Calculations on the (13-1) surface of LiAg3Mn2O6 (C2/m) with r2SCAN+U yield a ΔE_ads(H2O) at a metal/metalloid cation site of -0.85 eV, a ΔE_ads(NH3) at a metal/metalloid cation site of -1.07 eV and a ΔΔE_ads(H2O − NH3) at a metal/metalloid ion site of 0.22 eV. Calculations on the (100) surface of LuCrO3 (Pnma) (on: cation) with r2SCAN+U (remark: with the H2O split) yield a ΔE_ads(H2O) at a metal/metalloid cation site of -2.47 eV and a ΔΔE_ads(CO − H2O) at a metal/metalloid ion site of 1.74 eV. With DFT (r2SCAN), we obtain for a (211) slab of Ca2Al2O5 (dicalcium aluminate) (Ima2) (on: cation) (remark: with the H2O split) a ΔE_ads(H2O) at a metal/metalloid cation site of -3.76 eV. With DFT (r2SCAN), we obtain for a (021) slab of NdBiO4 (C2/c) a ΔE_ads(H2O) at a metal/metalloid cation site of -0.75 eV, a ΔE_ads(NH3) at a metal/metalloid cation site of -0.71 eV and a ΔΔE_ads(H2O − NH3) at a metal/metalloid ion site of -0.05 eV. With r2SCAN+U, we obtain for a (011) slab of CaMn4O8 (P-1) a ΔE_ads(H2O) at a metal/metalloid cation site of -0.98 eV, a ΔE_ads(NH3) at a metal/metalloid cation site of -0.96 eV and a ΔΔE_ads(H2O − NH3) at a metal/metalloid ion site of -0.02 eV. Calculations on the (0001) surface of MgZnNiTi3O9 (P3) with r2SCAN+U yield a ΔE_ads(H2O) at a metal/metalloid cation site of -0.83 eV, a ΔE_ads(CO) at a metal/metalloid cation site of -0.44 eV and a ΔΔE_ads(CO − H2O) at a metal/metalloid ion site of 0.39 eV. Calculations on the (100) surface of Fe2SiO4 (Pnma) with r2SCAN+U yield a ΔE_ads(H2O) at a metal/metalloid cation site of -0.97 eV, a ΔE_ads(NH3) at a metal/metalloid cation site of -1.21 eV and a ΔΔE_ads(H2O − NH3) at a metal/metalloid ion site of 0.24 eV. With r2SCAN+U, we obtain for a (001) slab of BaV4O10 (P-1) a ΔE_ads(H2O) at a metal/metalloid cation site of -0.52 eV, a ΔE_ads(NH3) at a metal/metalloid cation site of -0.63 eV and a ΔΔE_ads(H2O − NH3) at a metal/metalloid ion site of 0.11 eV.